Simulation summary

| Compound | Symmetry | System | Method | Result | experiment |
|---|---|---|---|---|---|
| AlCY | Cmcm | - | rev-vdW-DF2 | mass density 4.37 g/cm3; E_hull (compound itself excluded from the hull) -14 meV per atom; Fermi-level density of states 0.13 per eV per atom | - |
| B2Ni3O6 | P6/m | without spin polarization | r2SCAN+U | mass density 2.82 g/cm3 | - |
| Cu2KSe2 | I4/mmm | - | r2SCAN meta-GGA | mass density 5.02 g/cm3; E_hull (compound itself excluded from the hull) -23 meV per atom; crystal binding energy relative to isolated atoms 3.39 eV atom⁻¹; Fermi-level density of states 0.52 per eV per atom | - |
| CuH | P63mc | - | r2SCAN meta-GGA | mass density 6.81 g/cm3; crystal binding energy relative to isolated atoms 3.00 eV atom⁻¹ | density = 6.38 g/cm³ (298 K) |
| C54 TiGe2 | Fddd | - | DFT (PBEsol) | mass density 6.90 g/cm3; E_hull (compound itself excluded from the hull) -60 meV per atom; Fermi-level density of states 0.36 per eV per atom | density = 6.69 g/cm³ (TiSi2 type, X-ray) |
| Ba2HfSe2Te2 | Pbam | - | r2SCAN+rVV10 | mass density 6.05 g/cm3; crystal binding energy relative to isolated atoms 4.91 eV atom⁻¹ | - |
| Mn3O8Ta2 | I41/a | - | r2SCAN+U | mass density 6.96 g/cm3; E_hull (compound itself excluded from the hull) 24 meV per atom | - |
| Mn2O7Y2 | Fd-3m | - | r2SCAN+U | mass density 5.45 g/cm3; E_hull (compound itself excluded from the hull) -53 meV per atom | - |
| AlCaF7Mn | P2/m | - | r2SCAN+U | mass density 2.96 g/cm3; E_hull (compound itself excluded from the hull) 42 meV per atom | - |
| Co3CuNi4Si16 | R-3m | - | r2SCAN meta-GGA | mass density 4.99 g/cm3; E_hull (compound itself excluded from the hull) 35 meV per atom; crystal binding energy relative to isolated atoms 4.98 eV atom⁻¹; Fermi-level density of states 0.14 per eV per atom | - |
| PrPt4Sc | F-43m | - | r2SCAN meta-GGA | mass density 14.39 g/cm3; E_hull (compound itself excluded from the hull) 124 meV per atom; Fermi-level density of states 0.44 per eV per atom | - |
| SbTe4Y2 | R-3m | - | vdW-DF-cx | mass density 5.74 g/cm3; E_hull (compound itself excluded from the hull) 243 meV per atom; Fermi-level density of states 0.69 per eV per atom | - |
| CrF3O3RbV | Cc | - | r2SCAN+U | mass density 3.86 g/cm3; E_hull (compound itself excluded from the hull) 11 meV per atom | - |
| RhBi3 | Im-3 | - | r2SCAN meta-GGA | mass density 10.62 g/cm3; E_hull (compound itself excluded from the hull) -11 meV per atom; crystal binding energy relative to isolated atoms 3.25 eV atom⁻¹; Fermi-level density of states 0.068 per eV per atom | RhBi3 (β): density = 10.7 g/cm³ (metastable phase, pycnometric) |
| Bi2O8SiTe | P-1 | - | r2SCAN+rVV10 | mass density 8.41 g/cm3; E_hull (compound itself excluded from the hull) 82 meV per atom; crystal binding energy relative to isolated atoms 4.63 eV atom⁻¹ | - |
| O4PtV | C2/m | - | r2SCAN+U | mass density 6.81 g/cm3; E_hull (compound itself excluded from the hull) 69 meV per atom | - |